Calculated properties

Crystal & Symmetry & Method & Remark & Result \\
\hline
Ga1 Pt2 Si1 Zn4 & P$\bar{6}$m2 & r2SCAN meta-GGA & - & crystallographic density D$_{x}$ 10.16 g/cm3; average nearest-neighbor distance ⟨d$_{NN}$⟩ 2.526 Å; cell length a 4.198 Å; c-axis length 8.027 Å; mean bond length between the Zn site and its 11 nearest neighbours 2.756 Å \\
Se2 Te2 V1 Zr1 & P3m1 & r2SCAN+rVV10 & - & crystallographic density D$_{x}$ 5.935 g/cm3; average nearest-neighbor distance ⟨d$_{NN}$⟩ 2.670 Å; cell length a 3.741 Å; c-axis length 12.82 Å; mean bond length between the V site and its 6 nearest neighbours 2.648 Å \\
Ba1 Cd1 La2 O5 & Immm & r2SCAN meta-GGA & - & crystallographic density D$_{x}$ 6.577 g/cm3; average nearest-neighbor distance ⟨d$_{NN}$⟩ 2.347 Å; cell length a 4.081 Å; unit-cell parameter b 6.101 Å; c-axis length 12.32 Å; mean bond length between the Cd site and its 2 nearest neighbours 2.041 Å \\
In2Ga3P4As & Imm2 & r2SCAN meta-GGA & - & crystallographic density D$_{x}$ 4.645 g/cm3; average nearest-neighbor distance ⟨d$_{NN}$⟩ 2.410 Å; cell length a 4.005 Å; unit-cell parameter b 20.01 Å; c-axis length 5.688 Å; mean Ga–neighbor distance (4 nearest neighbors) 2.394 Å \\
Cd2 F6 Zn1 & P$\bar{3}$m1 & r2SCAN meta-GGA & - & crystallographic density D$_{x}$ 6.515 g/cm3; average nearest-neighbor distance ⟨d$_{NN}$⟩ 2.103 Å; cell length a 5.789 Å; c-axis length 3.549 Å; mean bond length between the Cd site and its 12 nearest neighbours 2.610 Å \\
Be1 S1 Se1 Te2 Zn3 & Pmm2 & r2SCAN meta-GGA & - & crystallographic density D$_{x}$ 5.105 g/cm3; average nearest-neighbor distance ⟨d$_{NN}$⟩ 2.373 Å; cell length a 4.029 Å; unit-cell parameter b 8.093 Å; c-axis length 5.699 Å; mean Te–neighbor distance (4 nearest neighbors) 2.557 Å \\
Al3 Co2 Mn1 & Cmmm & r2SCAN meta-GGA & not the ground state & crystallographic density D$_{x}$ 5.738 g/cm3; average nearest-neighbor distance ⟨d$_{NN}$⟩ 2.474 Å; cell length a 4.131 Å; unit-cell parameter b 12.40 Å; c-axis length 2.867 Å; mean bond length between the Co site and its 12 nearest neighbours 2.620 Å \\
B2 Co1 Fe1 & Amm2 & r2SCAN meta-GGA & - & crystallographic density D$_{x}$ 7.285 g/cm3; average nearest-neighbor distance ⟨d$_{NN}$⟩ 1.955 Å; cell length a 2.965 Å; unit-cell parameter b 2.878 Å; c-axis length 7.289 Å; mean bond length between the Fe site and its 7 nearest neighbours 2.120 Å \\